DFT results

Task: estimate the r2SCAN+U result for Fe$_2$(O$_2$)F$_5$ (space group No. 74).
Answer: theoretical smallest direct band-gap energy E$_g$,dir 0.50 eV

Task: estimate the DFT-HSE06 result for C$_{26}$H$_{18}$N$_6$O$_{12}$ (space group No. 2).
Answer: theoretical smallest direct band-gap energy E$_g$,dir 2.98 eV and theoretical band-gap energy (incl. SOC) 2.96 eV

Task: estimate the DFT-HSE06 result for NaTi$_2$V$_3$O$_{12}$ (space group No. 167).
Answer: theoretical smallest direct band-gap energy E$_g$,dir 3.79 eV and theoretical band-gap energy (incl. SOC) 3.59 eV

Task: estimate the DFT-HSE06 result for Zr2ON2 (space group P1).
Answer: theoretical smallest direct band-gap energy E$_g$,dir 2.88 eV and theoretical band-gap energy (incl. SOC) 2.65 eV

Task: estimate the DFT-HSE06 result for C$_{24}$H$_{24}$N$_{10}$O$_2$Pd (space group No. 2).
Answer: theoretical smallest direct band-gap energy E$_g$,dir 2.95 eV and theoretical band-gap energy (incl. SOC) 2.92 eV

Task: estimate the DFT-HSE06 result for AuInZrTe$_3$ (space group No. 11).
Answer: theoretical smallest direct band-gap energy E$_g$,dir 0.40 eV, theoretical band-gap energy (incl. SOC) 0.21 eV and theoretical lowest direct bandgap including spin-orbit interaction 0.36 eV

Task: estimate the GW (G0W0@r2SCAN) result for ErMoO$_4$Cl (space group No. 12) (remark: 4f levels left out).
Answer: theoretical smallest direct band-gap energy E$_g$,dir 5.73 eV, renormalisation factor Z at the valence-band maximum 0.80 and QP renormalization factor Z$_{CBM}$ 0.80

Task: estimate the DFT-HSE06 result for V$_2$O$_3$(OH)$_2$ (space group No. 12).
Answer: theoretical smallest direct band-gap energy E$_g$,dir 2.63 eV